At the PBEsol level, monoclinic (P21/c) HfO2 with La on 6.25% of the cation sites and Ta on 6.25% of the cation sites (stress-free, one quasi-random Hf28La2Ta2O64 cell) shows an εr^S (static, mean) of 19.8, a smallest principal component of the clamped static dielectric tensor of 16.1, an ε2^S (static, ε1^S ≤ ε2^S ≤ ε3^S, principal values) of 20.7 and a largest principal static dielectric constant at fixed strain of 22.8.
At the LDA level, polar orthorhombic (Pca21) Hf0.5Zr0.5O2 with V on 6.25% of the cation sites and N on 3.12% of the anion sites (stress-free, one quasi-random Hf15Zr15V2O62N2 cell) shows an εr^S (static, mean) of 27.5, an εaa(0) at fixed strain, a being the long axis of 22.8, a clamped static relative permittivity along b of 28.8 and an ε33^S (static, polar axis c) of 30.9.
At the r2SCAN+rVV10 with PBEsol's Born charges and ε∞ level, anatase TiO₂ co-doped with 1 Nd substituting for Ti and 1 interstitial H per 8 formula units (lowest-energy arrangement identified, zero stress, space group P1, ideal anatase setting with a ≤ b, monodomain, clamped (constant-strain) response at 0 K) (remark: this method missed its lab check; the cell is polar, so this may be a frozen ferroelectric's response) shows a ⟨εs⟩ of 36.3, a static relative permittivity along the a axis of 50.6, a b-axis static k value of 33.1 and a static permittivity parallel to the c axis of 25.3.
At the LDA level, perovskite NaTaO3 ((001) film at -2% biaxial strain, space group Pnma, pseudocubic axes a ≤ b, single domain at 0 K and fixed strain) (remark: the same calculation in r2SCAN+rVV10 missed its lab check; a very soft mode makes the permittivity uncertain normal to the film; functionals disagree over twofold along one direction; the soft mode is very sensitive to the pseudopotentials) shows a ⟨εs⟩ of 179, a total (electronic + ionic) out-of-plane dielectric constant of 408, a static relative permittivity along the a axis of 64.9, a b-axis static k value of 64.9 and a static permittivity parallel to the c axis of 408.
At the r2SCAN level, HfO₂ in the polar orthorhombic Pca2_1 structure with Al replacing 6.25% of the cations and O vacancies on 1.56% (compensating) and 3.12% (uncompensated) of the O sites (fully relaxed Hf₃₀Al₂O₆₁ supercell, one special quasi-random structure) (remark: not checked against measurements) shows an εr^S (static, mean) of 21.8, a ⟨ε∞⟩ of 4.96, an εaa(0) at fixed strain, a being the long axis of 19.3, a clamped static relative permittivity along b of 23.6 and an ε33^S (static, polar axis c) of 22.7.
At the LDA level, Ruddlesden-Popper Sr2TiO4 with 1 La for Sr and 1 Na for Sr in 4 formula units (lowest arrangement found, stress-free, space group Cm, the ideal Ruddlesden-Popper cell's axes a ≤ b, single domain at 0 K and fixed strain) (remark: the same calculation in r2SCAN+rVV10 missed its lab check; the cell is polar, so this may be a frozen ferroelectric's response) shows a ⟨εs⟩ of 46.1, a static relative permittivity along the a axis of 62.3, a b-axis static k value of 57.6 and a static permittivity parallel to the c axis of 18.5.
According to LDA, perovskite CaTiO3 with 1 Ge for Ti in 8 formula units (stress-free, space group P-1, pseudocubic axes a ≤ b ≤ c, single domain at 0 K and fixed strain) (remark: the same calculation in r2SCAN+rVV10 missed its lab check; functionals disagree over twofold along one direction; r2SCAN+rVV10 overestimates undoped CaTiO3's permittivity) has a ⟨εs⟩ of 118, a static relative permittivity along the a axis of 102, a b-axis static k value of 125 and a static permittivity parallel to the c axis of 128.
According to LDA, Hf₀.₅Zr₀.₅O₂ in the polar orthorhombic Pca2_1 structure with Gd replacing 6.25% and Ce replacing 3.12% of the cations, charge-balanced by vacancies on 1.56% of the O sites (fully relaxed Zr₁₅Hf₁₄Gd₂CeO₆₃ supercell, one special quasi-random structure) has an εr^S (static, mean) of 24.1, an εaa(0) at fixed strain, a being the long axis of 20.9, a clamped static relative permittivity along b of 25.4 and an ε33^S (static, polar axis c) of 25.9.
According to r2SCAN+rVV10, (La,Gd):ZrO₂, tetragonal P42/nmc, 6.25% La plus 6.25% Gd cation-site substitution with compensating vacancies on 3.12% of O sites (fully relaxed Zr₂₈La₂Gd₂O₆₂ supercell, one special quasi-random structure) (remark: this method missed its lab check) has an εr^S (static, mean) of 35.3, a smallest principal component of the clamped static dielectric tensor of 24.2, an ε2^S (static, ε1^S ≤ ε2^S ≤ ε3^S, principal values) of 35.7 and a largest principal static dielectric constant at fixed strain of 46.1.
At the HSE06 level, polar orthorhombic (Pca21) ZrO2 with Sc on 6.25% of the cation sites, compensating vacancies on 1.56% of the O sites and uncompensated vacancies on 3.12% of the O sites (stress-free, one quasi-random Zr30Sc2O61 cell) (remark: not checked against measurements) shows an εr^S (static, mean) of 25.2, a ⟨ε∞⟩ of 4.98, an εaa(0) at fixed strain, a being the long axis of 21.0, a clamped static relative permittivity along b of 25.9 and an ε33^S (static, polar axis c) of 28.7.
At the r2SCAN level, polar orthorhombic ZrO₂ (space group 29) with cation-site Sc at 6.25% and compensating O vacancies on 1.56% of the O sublattice ((111) film, εxx = εyy = +1%, single SQS cell (Zr₃₀Sc₂O₆₃)) (remark: not checked against measurements) shows an εr^S (static, mean) of 27.1, a static dielectric constant normal to the film at fixed strain of 26.1, a ⟨ε∞⟩ of 4.97, an εaa(0) at fixed strain, a being the long axis of 22.1, a clamped static relative permittivity along b of 28.7 and an ε33^S (static, polar axis c) of 30.6.
According to r2SCAN+rVV10, P42/nmc-phase HfO₂ whose cation sites are 3.12% Ba and whose O sites are 1.56% vacant, the vacancies compensating the dopant (in-plane cell vectors of the polar phase's (001) plane scaled by +1% biaxial strain, own orientation of lowest energy, one special quasi-random Hf₃₁BaO₆₃ cell) (remark: this method missed its lab check; the tetragonal cell is distorted, and is tetragonal only on average) has an εr^S (static, mean) of 33.2, a static permittivity normal to the film at fixed strain, with its fourfold axis in the film's plane of 37.1, a smallest principal component of the clamped static dielectric tensor of 24.4, an ε2^S (static, ε1^S ≤ ε2^S ≤ ε3^S, principal values) of 31.8 and a largest principal static dielectric constant at fixed strain of 43.3.
At the r2SCAN level, tetragonal (P42/nmc) ZrO2 with Co on 6.25% of the cation sites and compensating vacancies on 3.12% of the O sites (stress-free, one quasi-random Zr30Co2O62 cell) (remark: the same calculation in r2SCAN+rVV10 missed its lab check) shows an εr^S (static, mean) of 43.5, a smallest principal component of the clamped static dielectric tensor of 20.4, an ε2^S (static, ε1^S ≤ ε2^S ≤ ε3^S, principal values) of 49.8 and a largest principal static dielectric constant at fixed strain of 60.3.
At the PBEsol level, Ti-substituted HfO₂ (monoclinic, P21/c) with a Ti cation fraction of 9.38% (fully relaxed Hf₂₉Ti₃O₆₄ supercell, one special quasi-random structure) shows an εr^S (static, mean) of 19.9, a smallest principal component of the clamped static dielectric tensor of 15.8, an ε2^S (static, ε1^S ≤ ε2^S ≤ ε3^S, principal values) of 20.6 and a largest principal static dielectric constant at fixed strain of 23.1.
At the HSE06 level, polar o-Hf₀.₅Zr₀.₅O₂ co-doped with cation-site La (6.25%) and anion-site F (3.12%) (fully relaxed Hf₁₅Zr₁₅La₂O₆₂F₂ supercell, one special quasi-random structure) shows an εr^S (static, mean) of 23.5, an εaa(0) at fixed strain, a being the long axis of 19.9, a clamped static relative permittivity along b of 25.3 and an ε33^S (static, polar axis c) of 25.4.
At the LDA level, monoclinic (P21/c) Hf0.5Zr0.5O2 with uncompensated vacancies on 6.25% of the O sites (stress-free, one quasi-random Hf16Zr16O60 cell) (remark: not checked against measurements) shows an εr^S (static, mean) of 19.8, a ⟨ε∞⟩ of 6.54, a smallest principal component of the clamped static dielectric tensor of 16.8, an ε2^S (static, ε1^S ≤ ε2^S ≤ ε3^S, principal values) of 20.0 and a largest principal static dielectric constant at fixed strain of 22.8.